Simulation summary

Compound	Symmetry	Theory	Shear modulus (Hill average) [GPa]	Young's modulus (Hill average) [GPa]	Elastic constant C11 [GPa]	Elastic constant C12 [GPa]	Elastic constant C13 [GPa]
ordered Rb₀.₅Na₀.₅MgP	P4mm, no. 99	BEEF-vdW	14.79	37.45	74.58	5.61	14.81